DFT results

Bi₂O₆PbZr in R3, rhombohedral (40% unlike-species pairs, R3 ordering) was studied in DFT-LDA, where its energy relative to the R3 ordering with 100% unlike pairs equals -17.43 meV per atom.